Calculated properties

Within harmonic transition-state theory on optB88-vdW//rev-vdW-DF2, the reaction Ti(CH2)(CH3)Cp2* → Ti(CH3)Cp2* + CH2* on Si/Ti-terminated Ti5Si3(0001) (remark: the same calculation in rev-vdW-DF2 missed its lab check on barriers; a bond is so stretched that an adsorbate may be little more than its pieces; the program warned about an electronic state; an adsorbate's ring lies on the surface, and has nearly left its metal; the barrier may be far too high, as the path may not begin at the reactant's lowest pose) is found to have a log10 k_fwd (s⁻¹) at 200 °C of 2.9, a log10 k_fwd (s⁻¹) at 300 °C of 4.6 and a log10 k_fwd (s⁻¹) at 400 °C of 5.8. Ru at a substitutional site (RuRh) in Rh (metallic rhodium) (space group Fm3̄m) (108-atom host supercell) was studied in r2SCAN, where its magnetic moment on the Ru atom equals 0.00 μB. Within r2SCAN, heavily carbon-doped AlN (P63mc, 2.78% of the aluminum replaced, 1.3×10²¹ dopant atoms/cm³) (neutral-dopant supercell, cell held at the pristine r2SCAN lattice, mirror-only site symmetry, spin-orbit coupling omitted) (remark: not checked against measurements) is found to have a theoretical band gap Eg of the undoped host of 4.882 eV. The band of the rock of CH3 bonded to N (the 3rd highest in wavenumber of 3 such; 2 modes per cell) at the reacting site after the step SiMe3(NMe2) → SiMe3* + NMe2* on bare Si(100), with buckled dimers (p(2×2)) (1.2 nm² cell) was studied in rev-vdW-DF2 (remark: not checked against measurements; the product may have lower forms), where its IR band intensity per simulation cell (electric field along the surface normal) equals 0.4 km/mol. Within RPBE on r2SCAN geometries, vacancy-assisted Sc migration in RuSi (ruthenium monosilicide) (space group Pm3̄m) (occupying the Ru lattice site, associated with a missing Ru atom) (remark: not checked against measurements; may not be converged with the cell's size) is found to have a solute–vacancy binding energy (positive = attractive) of 0.38 eV. Within HSE06 on r2SCAN geometries, a Zn atom (bonded to 4 O; 3.49 Å from the defect) at interstitial H (charge -1; as H on metal; nearest metals Zn at 1.6 Å, Zn at 1.7 Å, Zn at 3.1 Å, Zn at 3.5 Å and Ga at 3.5 Å) in Ga-Zn-O in the amorphous phase (Ga:Zn at. ratio 1:5) (remark: such values missed their lab check; a learned potential made the glass; usually not the lowest form at this charge; includes a lasting rearrangement of the glass; the sign means little, as η is near 1) is found to have a nuclear quadrupole coupling constant C_Q of ⁶⁷Zn of -8.6 MHz. Within r2SCAN+rVV10, rock salt AlN with P on 2.08% of the anion sites (no applied stress or strain, modeled with an Al₄₈PN₄₇ cell) (remark: not checked against measurements) is found to have an a-axis lattice constant of 4.061 Å. beryllium-doped ZnO, hexagonal BN-like polymorph with planarity enforced, 8.33% cation-site doping (film constrained in plane to the (0001) net of the wurtzite phase, equibiaxial strain +2%, alloy modeled by one Zn₄₄Be₄O₄₈ SQS) was studied in HSE06 on r2SCAN+rVV10 geometries (remark: this method missed its lab check), where its theoretical band-gap energy (counting any defect levels) equals 3.03 eV. Within r2SCAN-D4//ωB97X-D3(BJ), the gas-phase dissociative ionization of WOCl₄(thf) forming atomic O⁺ and the neutral THF adduct WCl₄(thf) plus 2 e⁻ (thf: tetrahydrofuran) (remark: not checked against measurements) is found to have an Eth (thermochemical, 0 K) of 19.94 eV. Within optB88-vdW//rev-vdW-DF2, the reaction Ni(Me-amd)2* → Ni(CH3NC(CH3)NCH2)(Me-amd)* + H* on Al/Ni-terminated NiAl(110) precovered with 12.2 Al per nm² (1.64 nm² cell, Me-amd: N,N'-dimethylacetamidinate) (remark: the same calculation in rev-vdW-DF2 missed its lab check on clean surfaces' barriers; the surface itself rearranges; the clean surface was searched harder than the layer; it binds differently on the clean surface) is found to have an ETS(covered) − ETS(clean), both relative to the gas phase of -0.97 eV. Ar trapped at a vacancy of Co in CoAl (space group Pm-3m) was studied in RPBE on rescaled r2SCAN geometries (remark: not checked against measurements; run without spin, though r2SCAN would give the crystal moments; the small cell strains the interstitial, raising its energy), where its log10 of the vacancy concentration per host atom required to trap 50% of the Ar at 100 °C equals -67.4, its log10 of the vacancy concentration per host atom required to trap 50% of the Ar at 400 °C equals -37.3 and its log10 of the vacancy concentration per host atom required to trap 50% of the Ar at 800 °C equals -23.4. A pair made of an O substitutional on C and a Ga substitutional on Si (OC–GaSi) in 4H-carborundum (space group P6₃mc) (4H polytype, charge 0, spin 1/2, on the hexagonal site of Si and the quasi-cubic site of C, about C1 symmetry, nucleus: Ga with 3 C at 1.96 Å and 1 O at 2.15 Å, part of the defect, 3.37 Å from the atom with the most spin) was studied in r2SCAN on HSE06 geometries (remark: the isotropic part lacks core polarization; in a test radical the isotropic part was over 25% off the all-electron value), where its Fermi contact term for ⁶⁹Ga equals 38.8 MHz and its ⁶⁹Ga anisotropic hyperfine parameter b (A∥ = a + 2b) equals 9.24 MHz. A pair made of a missing O atom and a Cl substitutional on O (VO–ClO) in m-zirconium oxide (+1 charge state, on the oxygen site with 3 zirconium neighbors between 2.05 and 2.16 Å) was studied in r2SCAN (remark: such values missed their lab check), where its O 1s binding energy shift relative to defect-free bulk in the initial-state approximation (single atom 4.8 Å from the defect centre) equals 0.50 eV. Within r2SCAN+rVV10, a short-circuited NiAl(001)/Zn₀.₆₇Mg₀.₃₃O(0001)/NiAl(001) capacitor with a wurtzite film and Al-terminated electrodes (8 cation planes thick, ordered alloy with zigzag chains of the rarer cation, CsCl-type NiAl strained to fit the film, single domain, at the interface that the polarization points away from) (remark: not checked against measurements; an interface reacted) is found to have a number of contacts per unit area between film Mg and electrode Al atoms of 8.6 per nm², a shortest distance from a film magnesium atom to an electrode aluminum atom of 3.01 Å and an average Mg–Al contact length (Mg in the film, Al in the electrode) of 3.08 Å. An Ar interstitial (Arᵢ) in C (carbon) (space group Fd3̄m) (zero net charge) was studied in r2SCAN, where its minimum principal value of the onsite force-constant tensor Φii of the argon atom equals 20.3 eV/Å², its Ar self-force constant in the principal direction of intermediate stiffness equals 58.3 eV/Å² and its Ar self-force constant along the stiffest principal axis equals 82.9 eV/Å². Within r2SCAN+rVV10 on rescaled rev-vdW-DF2 geometries, Pd substituting for one Ru atom in the first layer of the Ru(101̄1) surface (remark: the same calculation in rev-vdW-DF2 missed its lab check on pure metals) is found to have a ΔE_sub (Pd from Pd(s), Ru to Ru(s)) of -0.50 eV and an energy change on moving the impurity to this site from an equivalent site 4.4 Å below the surface of -1.05 eV.